Computed values

Compound & Symmetry & Method & Result \\
\hline
NbWMo$_{2}$ & P4/mmm & r2SCAN & Nb 4d partial density of states at the Fermi level per eV per Nb atom 0.30; W 5d partial density of states at the Fermi level per eV per W atom 0.25; Mo 4d partial density of states at the Fermi level per eV per Mo atom 0.47 \\
Y$_{2}$Mn$_{3}$Ge$_{5}$ & Ibam & r2SCAN & Y 4d partial density of states at the Fermi level per eV per Y atom 0.53; Mn 3d partial density of states at the Fermi level per eV per Mn atom 0.78; Ge 4s partial density of states at the Fermi level per eV per Ge atom 0.028; Ge 4p partial density of states at the Fermi level per eV per Ge atom 0.17 \\
ScRh$_{2}$Al & P4/mmm & r2SCAN & Sc 3d partial density of states at the Fermi level per eV per Sc atom 0.15; Rh 4d partial density of states at the Fermi level per eV per Rh atom 0.10; Al 3p partial density of states at the Fermi level per eV per Al atom 0.14 \\
V$_{3}$CS$_{3}$ & P2$_{1}$/m & r2SCAN & V 3d partial density of states at the Fermi level per eV per V atom 0.47; C 2p partial density of states at the Fermi level per eV per C atom 0.021; S 3p partial density of states at the Fermi level per eV per S atom 0.071 \\
ThRhSn & P-62m & r2SCAN & Th 6d partial density of states at the Fermi level per eV per Th atom 0.27; Th 5f partial density of states at the Fermi level per eV per Th atom 0.065; Rh 4d partial density of states at the Fermi level per eV per Rh atom 0.14; Sn 5s partial density of states at the Fermi level per eV per Sn atom 0.016; Sn 5p partial density of states at the Fermi level per eV per Sn atom 0.083 \\
TaRu$_{2}$Pd & P4/mmm & r2SCAN & Ta 5d partial density of states at the Fermi level per eV per Ta atom 0.33; Ru 4d partial density of states at the Fermi level per eV per Ru atom 0.93; Pd 4d partial density of states at the Fermi level per eV per Pd atom 0.20 \\
Ti$_{2}$Nb$_{6}$Mo & P-1 & r2SCAN & Ti 3d partial density of states at the Fermi level per eV per Ti atom 1.59; Nb 4d partial density of states at the Fermi level per eV per Nb atom 0.94; Mo 4d partial density of states at the Fermi level per eV per Mo atom 0.67 \\
Y$_{2}$Co & C2/m & r2SCAN & Y 4d partial density of states at the Fermi level per eV per Y atom 0.66; Co 3d partial density of states at the Fermi level per eV per Co atom 0.20 \\